Formula	Symmetry	Functional	Result
OS₂Tm₂	P2₁/c, No. 14	r2SCAN meta-GGA	electron density-of-states effective mass 6.0 m₀; effective density of states in the conduction band at 300 K 3.7e+20 cm⁻³; ΔE to next CB 0.00 eV; hole effective mass 1.1 m₀; effective hole mass for density of states calculations 1.3 m₀; effective density of states at the valence band edge at 300 K 3.9e+19 cm⁻³
Heusler AlPt₂Sc	-	r2SCAN meta-GGA	absorptive part of the interband relative permittivity at 3 eV 5.8; absorptive part of the interband relative permittivity at 5 eV 8.8